r²SCAN run on Mg5Sn2Ge2 (space group Cmce) finished: states at the Fermi level = 0.17 per eV per atom
r2SCAN+rVV10 run on Ag2Sb3Te3Se2 (space group I4/mmm) finished: states at the Fermi level = 0.30 per eV per atom
r2SCAN+rVV10 run on La4BiTe3 (space group Cmmm) finished: states at the Fermi level = 0.55 per eV per atom
r²SCAN run on HfRh2IrB (space group P4/mmm) finished: states at the Fermi level = 0.038 per eV per atom
r2SCAN+rVV10 run on BiSn4Te2Se (space group P2/m) finished: states at the Fermi level = 0.40 per eV per atom
r²SCAN run on ZnGa3Al4 (space group Imm2) finished: states at the Fermi level = 0.33 per eV per atom
r²SCAN run on Rh5In3 (space group Cmmm) finished: states at the Fermi level = 0.66 per eV per atom
r²SCAN run on Y12Cu5In (space group Immm) finished: states at the Fermi level = 0.76 per eV per atom
r²SCAN run on Ca4Ni (space group Ibam) finished: states at the Fermi level = 0.74 per eV per atom
r²SCAN run on Sc4SbS3 (space group P63/mmc) finished: states at the Fermi level = 0.55 per eV per atom
r²SCAN run on YFe2GaC (space group Cmcm) finished: states at the Fermi level = 0.42 per eV per atom
r²SCAN run on La12Fe5C15 (space group P-62m) finished: states at the Fermi level = 0.21 per eV per atom
r²SCAN run on BaGaGe (space group P63/mmc) finished: states at the Fermi level = 0.45 per eV per atom
r²SCAN run on WPt12Ga3 (space group P4/mmm) finished: states at the Fermi level = 0.50 per eV per atom
r²SCAN run on Pd3Au4Zn (space group C2/m) finished: states at the Fermi level = 0.36 per eV per atom
r²SCAN run on CuAmOSe (space group P4/nmm) finished: states at the Fermi level = 0.45 per eV per atom
r²SCAN run on Pr7Ni2Si5 (space group Pnma) finished: states at the Fermi level = 0.65 per eV per atom
r²SCAN run on YbCd (space group Pm-3m) finished: states at the Fermi level = 1.05 per eV per atom
r2SCAN+rVV10 run on K2Po5 (space group C2/m) finished: states at the Fermi level = 0.098 per eV per atom
r²SCAN run on TiRu3O8 (space group Immm) finished: states at the Fermi level = 0.21 per eV per atom
r²SCAN run on Zr4Co3Zn (space group Pmm2) finished: states at the Fermi level = 0.61 per eV per atom
r²SCAN run on ZrCu2As2 (space group P-3m1) finished: states at the Fermi level = 0.12 per eV per atom
r2SCAN+rVV10 run on Sn4AsSe6 (space group Cc) finished: states at the Fermi level = 0.40 per eV per atom
r²SCAN run on Ca2MgNi4Sb3 (space group P-4m2) finished: states at the Fermi level = 0.51 per eV per atom
r²SCAN run on Mg3Pd2AuIn3 (space group P-62m) finished: states at the Fermi level = 0.23 per eV per atom
r²SCAN run on HfCo2Sn2 (space group Pmmn) finished: states at the Fermi level = 0.27 per eV per atom
r²SCAN run on MoNiAs (space group Pnma) finished: states at the Fermi level = 0.50 per eV per atom
r²SCAN run on Fe3Ir (space group P63/mmc) finished: states at the Fermi level = 0.75 per eV per atom
r²SCAN run on BaZn2Ga2 (space group P4/nmm) finished: states at the Fermi level = 0.40 per eV per atom
r²SCAN run on ScZn5 (space group C2/m) finished: states at the Fermi level = 0.33 per eV per atom
r²SCAN run on La2Ru2In3 (space group P-1) finished: states at the Fermi level = 0.33 per eV per atom
r²SCAN run on Y11Al2Ge8 (space group I4/mmm) finished: states at the Fermi level = 0.37 per eV per atom